First-principles data

When PbZr₃O₄F₆ (Fm3̄m) is calculated with r2SCAN, the lowest optical phonon at the zone centre (negative if imaginary) is 55.70 cm⁻¹.
We ran PBEsol on rock-salt scandium(III) nitride (Fm3̄m) (uniaxial strain ε = +1% along [001]) and found that its lowest optical phonon at the zone centre (negative if imaginary) is 268.8 cm⁻¹.
We ran LDA on 2H-aluminium nitride (uniaxial strain ε = +0.8% along [0001]) and found that its lowest optical phonon at the zone centre (negative if imaginary) is 236.9 cm⁻¹.
When a 2D sheet of germanium(II) selenide (biaxially strained in plane by -1.5%) is calculated with PET-OMat-S (machine-learned potential) (remark: doubtful: it relaxed to a cell whose proportions differ from the given one's by over 8%), the lowest optical phonon at the zone centre (negative if imaginary) is 70.02 cm⁻¹.
We ran PET-MAD-S 1.6 (machine-learned potential) on ordered InP₀.₅Sb₀.₅ (P4̄m2) (keeping the In₂AsSb lattice) and found that its lowest optical phonon at the zone centre (negative if imaginary) is 43.05 cm⁻¹.
We ran PET-OMat-S (machine-learned potential) on CrSe2O6 (P21/c) and found that its lowest optical phonon at the zone centre (negative if imaginary) is 67.10 cm⁻¹.
When BaSnO2 (P4mm) is calculated with optB88-vdW, the lowest optical phonon at the zone centre (negative if imaginary) is 121.1 cm⁻¹.
When VRuN2 (P-6) is calculated with MACE-MPA-0 (machine-learned potential), the lowest optical phonon at the zone centre (negative if imaginary) is -94.46 cm⁻¹.